First-principles data

With GFN1-xTB (tight binding), we obtain for orthorhombic B₇GaN₈ (Imm2) an effective mass of electrons of 0.96 m_0.
Calculations on tetragonal Pd₂PuSi₂ (I4/mmm) with r²SCAN yield a near-Fermi-level density of states (DOS, window half-width ≈ 0.4 eV) of 0.965 states/eV per atom and a max. atomic spin moment ms of 4.976 μ_B.
With PBEsol, we obtain for tetragonal Br₅Cs₂IMo (I4mm) ((001) in-plane biaxial strain of -1.5%) a cell length a of 7.559 angstrom, a lattice parameter c of 10.73 angstrom, a calculated density of 4.811 g cm⁻³, a mean distance to the closest neighbouring atom of 2.832 angstrom, a d_min(Cs–first shell) of 3.780 angstrom and a longest Cs–X distance (X = first-shell neighbor) of 3.797 angstrom.
Calculations on orthorhombic PtRh₅TaTi (Pmm2) with HSE06 yield a θD from the mean sound velocity of 476.8 K.
Calculations on monoclinic Mo₂TaTe₆ (C2/m) with rVV10 yield an atomic volume of 27.3 A^3/atom.
With PBEsol, we obtain for Ca3Sc3Si2TaO14 (P321) (remark: doubtful) a harmonic mean of the directional hole effective masses of 3.843 m_0.
With TM, we obtain for trigonal AuCuNi₈Sn₂ (P3m1) (remark: doubtful: it includes the strain energy of another functional's geometry) a heat of formation of -0.10 eV per atom.
Calculations on rhombohedral Sb₈Se₉ (R3̄m) ((0001) in-plane biaxial strain of -1%) with r2SCAN+D3(BJ) yield a strain energy of 1.559 meV per atom and an average of the two in-plane principal stresses (tension taken as positive) of -0.909 GPa.